We ran DFT (r2SCAN) on the niobium iron boride Nb7Fe3B8 (P6/mmm) and found that its niobium 4d density of states at the Fermi energy per eV per niobium atom is 0.38, its iron 3d density of states at the Fermi energy per eV per iron atom is 0.43 and its boron 2p density of states at the Fermi energy per eV per boron atom is 0.078.
We ran DFT (r2SCAN) on SrMgAu2Sn intermetallic (I-4m2) and found that its imaginary dielectric function ε2 (interband only) at 0.5 eV is 50, its imaginary dielectric function ε2 (interband only) at 0.75 eV is 32, its imaginary dielectric function ε2 (interband only) at 1 eV is 21, its imaginary dielectric function ε2 (interband only) at 1.25 eV is 19, its imaginary dielectric function ε2 (interband only) at 1.5 eV is 20 and its imaginary dielectric function ε2 (interband only) at 2 eV is 19.
We ran r2SCAN+rVV10 on the Mössbauer signal from 121Sb nuclei in SbNH3F6 (C2/c) and found that its average isomer shift relative to InSb is 10.11 mm/s.
When CaPt2AuO6 (Cmmm) is calculated with DFT (r2SCAN), the resistivity–mean free path product along the worst axis is 105 ×10⁻¹⁶ Ω m².
When KCeMnWO6 (R3m) is calculated with hybrid DFT (HSE06), the theoretical electronic band gap is 2.96 eV.
We ran r2SCAN+rVV10 on Sr2HgI4 (R-3m) and found that its effective hole mass parallel to the ab plane is 8.9 mₑ and its c-axis hole effective mass is 2.0 mₑ.
We ran r2SCAN+rVV10 shifted to the HSE06 gap on C11H9ClN2 (P-1) and found that its static refractive index n(0) is 1.87, its high-frequency dielectric constant ε∞ is 3.51, its refractive index at a wavelength of 589 nm is 1.95, its long-wavelength birefringence is 0.482, its birefringence Δn at 589 nm is 0.578 and its Abbe number (νd) is 15.
When CoAl6 (Cmcm) is calculated with DFT (r2SCAN), the mass density is 3.57 g/cc.